* wurtzite aluminium nitride in P63mc, no. 186: DFT (PBEsol) lowest Γ-point phonon frequency excluding acoustic modes (imaginary reported as negative) 234.4 cm^-1, mean clamped-ion dielectric constant 4.581, mean long-wavelength refractive index 2.140, extraordinary minus ordinary refractive index 0.051; vs experiment: electronic permittivity = 4.6, refractive index = 2.15 (at 413.3 nm)